First-principles data

1. V2FeSi (Fm-3m): DFT-PBEsol (remark: not the ground state) volume 12.2 Å^3/atom